r2SCAN meta-GGA gives the neutral V_Au defect (8-fold site) in tetragonal LaAu5Ga2Sn (P4/mmm) (supercell size: 36 atoms) a D(E) averaged from about 0.4 eV below to about 0.4 eV above EF of 0.383 states/eV per atom.
SG4 predicts that Fe substituting for Cu in Hf4RhCu (P4/mmm) (1 in 4) has a D(E) averaged from about 0.4 eV below to about 0.4 eV above EF of 0.854 states/eV per atom.
r2SCAN meta-GGA predicts that hexagonal SrPdAs (P6_3/mmc) (remark: doubtful) has a D(E) averaged from about 0.4 eV below to about 0.4 eV above EF of 0.566 states/eV per atom.
HSE06 hybrid DFT gives cubic Nb3Co (Pm-3n) a D(E) averaged from about 0.4 eV below to about 0.4 eV above EF of 0.580 states/eV per atom.
HSE06 hybrid DFT gives a neutral Cd-on-Mg antisite in Mg2Cd2S3Te (Cmmm) (32-atom cell) a D(E) averaged from about 0.4 eV below to about 0.4 eV above EF of 0.050 states/eV per atom.
r2SCAN meta-GGA predicts that the Au_Sc defect (8-fold site) in hexagonal Sc5Ge3 (P6_3/mcm) (1 of 20 replaced) has a D(E) averaged from about 0.4 eV below to about 0.4 eV above EF of 0.564 states/eV per atom.
r2SCAN+D3(BJ)-ATM predicts that monoclinic MgY2Cd4 (C2/m) has a D(E) averaged from about 0.4 eV below to about 0.4 eV above EF of 0.603 states/eV per atom.
GGA-PBEsol gives the Bi_Sb defect in tetragonal Y2Sc2CSb2 (I4/mmm) (1 of 10 replaced) a D(E) averaged from about 0.4 eV below to about 0.4 eV above EF of 0.705 states/eV per atom.
r2SCAN+SOC predicts that cubic ScZrRuFe (F-43m) (remark: doubtful) has a D(E) averaged from about 0.4 eV below to about 0.4 eV above EF of 0.802 states/eV per atom.
r2SCAN meta-GGA gives tetragonal Y2Sc4Ge3O2 (I4/mmm) a D(E) averaged from about 0.4 eV below to about 0.4 eV above EF of 0.491 states/eV per atom.
GGA-PBEsol predicts that hexagonal LaCo (P6_3/mmc) has a D(E) averaged from about 0.4 eV below to about 0.4 eV above EF of 0.828 states/eV per atom, an electron spin polarization in an energy window around EF of -4.76 % and a maximum site-projected spin moment of 0.703 μ_B.
r2SCAN meta-GGA gives the neutral Co_Sn defect (6-fold site) in rhombohedral Co3Sn2 (R-3m) (supercell size: 30 atoms) a D(E) averaged from about 0.4 eV below to about 0.4 eV above EF of 0.611 states/eV per atom, an electron spin polarization in an energy window around EF of -37.48 %, a total spin moment ms of the cell of 30.02 μ_B and a maximum site-projected spin moment of 2.133 μ_B.
GGA-PBEsol predicts that rhombohedral Ni2Se3 (R-3) has a D(E) averaged from about 0.4 eV below to about 0.4 eV above EF of 0.580 states/eV per atom.
WC gives orthorhombic Y2Pt (Pnma) a D(E) averaged from about 0.4 eV below to about 0.4 eV above EF of 0.938 states/eV per atom.
r2SCAN-L predicts that trigonal Ca2MgCu2 (P-3m1) has a D(E) averaged from about 0.4 eV below to about 0.4 eV above EF of 0.672 states/eV per atom.
GGA-PBEsol predicts that orthorhombic Ta3Cu2AuZn6 (Cmmm) has a D(E) averaged from about 0.4 eV below to about 0.4 eV above EF of 0.363 states/eV per atom, a G_VRH of 63.10 GPa, a modulus of elasticity (Hill average) of 166.8 GPa, a maximum zone-centre phonon frequency ω_max of the modelled cell of 215.7 cm^-1, a ΔE_mix vs. P4/mmm TaCuZn2 and P4/mmm TaAuZn2 of 0.114 meV atom⁻¹ and a Poisson's ratio νH in the Hill approximation of 0.322.